1. tetragonal Lu5Pt9ZnSn4 (I-4): r2SCAN crystal density 14.51 g/cm^3, crystal binding energy relative to isolated atoms 5.57 eV atom⁻¹, DOS(EF) 0.413 per eV per atom
2. orthorhombic NaRhIrP (Cmcm): PBEsol crystal density 8.73 g/cm^3, E_compound − E_competing phases 200 meV/atom, DOS(EF) 0.59 per eV per atom
3. trigonal GaRh12Sb11Se12 (P3): r2SCAN+rVV10 crystal density 8.40 g/cm^3, E_compound − E_competing phases 41 meV/atom, crystal binding energy relative to isolated atoms 4.39 eV atom⁻¹, DOS(EF) 0.16 per eV per atom
4. trigonal MgScZrN3 (P3_112): r2SCAN crystal density 4.91 g/cm^3, E_compound − E_competing phases 2 meV/atom, crystal binding energy relative to isolated atoms 6.10 eV atom⁻¹